Computed values

At the HISS level, the (110) surface of Ni3In4 [C2/m] (7.8 Å film) (remark: doubtful) shows a density of states within about 0.2 eV of the Fermi level of 0.436 states/eV per atom. At the r²SCAN level, a film, in (101) orientation, of MoW₂ (about 12 Å thick ({310} on the underlying cubic axes), with V for the outermost W) shows a density of states within about 0.2 eV of the Fermi level of 0.665 states/eV per atom. At the N12 level, Al₂Sc₃Zn₄ [C2/m, #12] shows a density of states within about 0.2 eV of the Fermi level of 0.713 states/eV per atom. According to GGA-PBEsol, a film, in (001) orientation, of La₃P₂Pt₃ (about 8 Å thick (on the ordered crystal's own axes), with Pd for the outermost Pt) has a density of states within about 0.2 eV of the Fermi level of 0.544 states/eV per atom. According to HISS, a film, in (100) orientation, of Au₂Sc₂Zn₃ (about 9 Å thick (on the ordered crystal's own axes), with Pt for the outermost Au) has a density of states within about 0.2 eV of the Fermi level of 0.361 states/eV per atom. At the PBEsol+SOC level, Al₃FeMn₂ [P4/mmm, #123] shows a density of states within about 0.2 eV of the Fermi level of 0.724 states/eV per atom, a largest spin moment on one atom of 2.007 μB and a largest orbital moment on one atom, in size of 0.030 μB. At the r2SCAN+SOC level, the (110) surface of Ir2InGa [P4/mmm] (8.4 Å film) shows a density of states within about 0.2 eV of the Fermi level of 0.632 states/eV per atom. At the HSE level, a (101)-oriented La₂Sb surface [P4/nmm, #129] (4.1 Å film) shows a density of states within about 0.2 eV of the Fermi level of 0.773 states/eV per atom.